DFT results

Na2MgPdH4 (P4/mmm) by r2SCANh => mean atomic volume 12.5 Å³ per atom
nickel zinc boride Ni2ZnB (Cmcm, no. 63) by r2SCAN meta-GGA => magnetic moment per atom 0.00 Bohr magnetons per atom
CsLi2In2Sn2 intermetallic (R-3m, no. 166) by r2SCAN meta-GGA => mean atomic volume 29.8 Å³ per atom
CsMgFeF6 (Imma) by r2SCAN+U => ρ_calc 3.91 g/cm3, decomposition energy (negative if stable) -20 meV per atom